Computed values

Nb<sub>3</sub>TaP<sub>4</sub> (space group P1, triclinic), Cm ordered phase; DFT (r2SCAN); energy relative to the C2 order -0.058 meV/atom
NbTaP<sub>2</sub> (space group Imm2, orthorhombic); DFT (r2SCAN) (remark: doubtful: it includes the strain energy of another functional's geometry); energy relative to the C2 order -0.458 meV/atom
NbTaLi<sub>2</sub>O<sub>6</sub> (space group C2/c, monoclinic); hybrid DFT (HSE06) (remark: doubtful: it includes the strain energy of another functional's geometry); energy relative to the C2 order 0.216 meV/atom
Hf2ZrCN2 (space group C2/m), C2/m order; DFT (r2SCAN) (remark: doubtful: it includes the strain energy of another functional's geometry); energy relative to the C2 order -1.140 meV/atom